DFT results

We ran DFT-r2SCAN on (V_N + H) near the interface of polar-oriented GaN with overlying SiO₂ (1.3 Å deep in GaN, interface 1, Ga-face (0001) GaN/SiO₂) (remark: one site in one model; shallow levels aren't counted; the passivant doesn't stay bonded at the defect; includes a wider rearrangement of the stack; its depth differs with its charge) and found that its q(E_F = E_VBM), GaN is 4 e and its stable charge state for the Fermi level at the GaN conduction band minimum is 0.00 e.
We ran DFT-HSE06 on an N dangling bond backed by three Ga, with the N replaced by S, near the Si₃N₄/polar GaN interfaces (1.0 Å deep in GaN, interface 2, N-face (0001̄) GaN/Si₃N₄) (remark: one site in one model; shallow levels aren't counted; the carrier is trapped on other atoms nearby) and found that its q(E_F = E_VBM), GaN is 2 e and its stable charge state for the Fermi level at the GaN conduction band minimum is 0.00 e.